Task: estimate the BEEF-vdW result for a zinc atom occupying a magnesium lattice site (ZnMg) in tetragonal MgHfIr2 [P4/mmm] (substitution level 1/8).
Answer: substitution energy 0.43 eV

Task: estimate the LDA result for a chlorine atom occupying a tellurium lattice site (ClTe) (next to 2 Sb and 1 Sc) in triclinic ScSbSe2Te [P1] (substitution level 1/6) (remark: doubtful: it includes the strain energy of another functional's geometry).
Answer: substitution energy -0.51 eV

Task: estimate the HSE06 result for a lead atom occupying an antimony lattice site (PbSb) (site 2 of 3) in orthorhombic La2Pd3AuSb4 [C222] (substitution level 1/12).
Answer: substitution energy 0.46 eV

Q: What does r²SCAN+D3(BJ) give for an aluminum atom occupying a tin lattice site (AlSn) in triclinic ZrSnS2Se2 [P-1] (substitution level 1/4)?
A: The substitution energy is -0.66 eV.

Q: What does r²SCAN+rVV10 give for Cl substituting for Se (site 3 of 3) in Mg2Zn4S3Se3 [Pm] (1 in 6) (remark: doubtful: it includes the strain energy of another functional's geometry)?
A: The substitution energy is 1.36 eV.

Task: estimate the r²SCAN+D4+SOC result for a cadmium atom occupying a zinc lattice site (CdZn) (site 1 of 2) in monoclinic MgZn2Te3 [P21] (substitution level 1/8) (remark: doubtful: it includes the strain energy of another functional's geometry).
Answer: substitution energy 0.05 eV

Q: What does SevenNet-0 (machine-learned potential) give for an yttrium atom occupying a strontium lattice site (YSr) in cubic Sr2TiAlO6 [Fm-3m] (substitution level 1/8)?
A: The substitution energy is -2.88 eV.

Task: estimate the HSE06 result for Te substituting for Mg in zinc-blende MgSe [F-43m] (1 in 27) (remark: doubtful: it includes the strain energy of another functional's geometry).
Answer: substitution energy 4.32 eV

Q: What does HSE06 give for a magnesium atom occupying a silver lattice site (MgAg) in monoclinic Au6Ag2Zn3 [C2/m] (substitution level 1/6)?
A: The substitution energy is -1.12 eV.

Task: estimate the r2SCAN result for a lead atom occupying an antimony lattice site (PbSb) in rhombohedral InSbO3 [R3m] (substitution level 1/7).
Answer: substitution energy 2.02 eV

Q: What does BEEF-vdW give for an antimony atom occupying a tellurium lattice site (SbTe) (site 3 of 4) in trigonal Zn2SeTe [P3m1] (substitution level 1/12) (remark: doubtful: it includes the strain energy of another functional's geometry)?
A: The substitution energy is 1.38 eV.

Q: What does HSE06 give for a lead atom occupying an indium lattice site (PbIn) (site 2 of 2) in trigonal InGa2N2As [P3m1] (substitution level 1/8) (remark: doubtful: it includes the strain energy of another functional's geometry)?
A: The substitution energy is 2.52 eV.

Task: estimate the r²SCAN+rVV10 result for an iron atom occupying a nickel lattice site (FeNi) in Cu3Au-type PtNi3 (substitution level 1/24) (remark: doubtful: it includes the strain energy of another functional's geometry).
Answer: substitution energy -0.55 eV

Task: estimate the HSE06+D3(BJ) result for a strontium atom occupying a bismuth lattice site (SrBi) (site 3 of 3) in tsumoite (BiTe) (substitution level 1/18) (remark: doubtful: it includes the strain energy of another functional's geometry).
Answer: substitution energy -0.75 eV

Task: estimate the rev-vdW-DF2 result for a silicon atom occupying a germanium lattice site (SiGe) (site 1 of 3) in BaSi2-type BaGe2 (substitution level 1/32) (remark: doubtful: it includes the strain energy of another functional's geometry).
Answer: substitution energy 0.36 eV

Task: estimate the r2SCAN result for a scandium atom occupying a vanadium lattice site (Sc_V) in zircon-type YVO4 (substitution level 1/6).
Answer: substitution energy 4.80 eV

Q: What does r2SCAN give for a cadmium atom occupying an antimony lattice site (CdSb) (3-fold site) in stibnite Sb2S3 [Pnma] (substitution level 1/16) (remark: doubtful: it includes the strain energy of another functional's geometry)?
A: The substitution energy is 0.37 eV.

Task: estimate the MACE-MPA-0 (machine-learned potential) result for a germanium atom occupying a boron lattice site (GeB) in monoclinic GaAlBN3 [P21] (substitution level 1/6).
Answer: substitution energy 2.36 eV

Q: What does HSE06 give for a bismuth atom occupying a tellurium lattice site (Bi_Te) (site 1 of 3) in trigonal Mo2V2S5Te3 [P3m1] (substitution level 1/9) (remark: doubtful: it includes the strain energy of another functional's geometry)?
A: The substitution energy is 1.16 eV.

Task: estimate the MS1 result for a ruthenium atom occupying a magnesium lattice site (RuMg) in ilmenite MgTiO3 (substitution level 1/8) (remark: doubtful: it includes the strain energy of another functional's geometry).
Answer: substitution energy 5.34 eV

Task: estimate the BLYP result for a gold atom occupying a nickel lattice site (AuNi) in CsCl-type NiMn (substitution level 1/16) (remark: doubtful: it includes the strain energy of another functional's geometry).
Answer: substitution energy 0.64 eV

Task: estimate the WC result for a lead atom occupying an aluminum lattice site (PbAl) (site 2 of 3) in triclinic InAl3B2As6 [P1] (substitution level 1/6) (remark: doubtful: it includes the strain energy of another functional's geometry).
Answer: substitution energy 2.06 eV

Task: estimate the r2SCAN result for a calcium atom occupying a strontium lattice site (CaSr) in orthorhombic SrGeOSe2 [P212121] (substitution level 1/8).
Answer: substitution energy 0.38 eV

Task: estimate the r2SCAN result for an antimony atom occupying a silicon lattice site (SbSi) in orthorhombic Ba2SiS4 [Ama2] (substitution level 1/4).
Answer: substitution energy 2.72 eV